We ran DFT (r2SCAN) on a neutral native Sb interstitial (Sb$_{\mathrm{i}}$) in Zr$_3$Ni$_3$Sb$_4$ [I-43d] (40-atom cell) and found that its largest shift of a host atom is 1.245 Å.
When a neutral H interstitial in In6P5As [C222] (24-atom cell) is calculated with DFT (r2SCAN), the largest shift of a host atom is 0.477 Å.
When a neutral native O interstitial (O$_{\mathrm{i}}$) in Si$_2$GeO$_6$ [C2] (36-atom cell) is calculated with DFT (PBE), the largest shift of a host atom is 0.832 Å.
When a neutral native Al interstitial (Al$_{\mathrm{i}}$) in rhombohedral tetraaluminium tricarbide [R-3m] (under +1.5% of biaxial strain in the (0001) plane, 49-atom cell) is calculated with DFT (PBEsol), the largest shift of a host atom is 0.234 Å.
We ran DFT (PBEsol) on a neutral native N interstitial (N$_{\mathrm{i}}$) in magnesium germanium nitride (MgGeN$_2$) [R3m] (28-atom cell) and found that its largest shift of a host atom is 0.548 Å.
We ran DFT (r2SCAN) on a neutral He interstitial in K2ZrO3 [Pnma] (24-atom cell) and found that its largest shift of a host atom is 0.158 Å.
When neutral H in an interstitial position (H$_{\mathrm{i}}$) in W$_3$MoS$_4$Te$_4$ [Pm] (24-atom cell) is calculated with r2SCAN+D3(BJ), the largest shift of a host atom is 0.249 Å.
When neutral O in an interstitial position (O$_{\mathrm{i}}$) in molybdenum mononitride (MoN) [P6$_3$/mmc] (32-atom cell) is calculated with DFT (PBE), the largest shift of a host atom is 0.515 Å.
We ran rev-vdW-DF2 on neutral O in an interstitial position (O$_{\mathrm{i}}$) in AlBN$_2$ [Cm] (32-atom cell) and found that its largest shift of a host atom is 0.732 Å.
We ran DFT (LDA) on a neutral native Bi interstitial (Bi$_{\mathrm{i}}$) in NiAs-type platinum monobismuthide (32-atom cell) and found that its largest shift of a host atom is 2.602 Å.
When neutral Cu in an interstitial position (Cu$_{\mathrm{i}}$) in K$_2$NaNb$_3$O$_9$ [P3m1] (30-atom cell) is calculated with DFT (PBE), the largest shift of a host atom is 0.632 Å.
We ran DFT (r2SCAN) on a neutral Te interstitial in MoReS2Te2 [Imm2] (24-atom cell) and found that its largest shift of a host atom is 1.219 Å.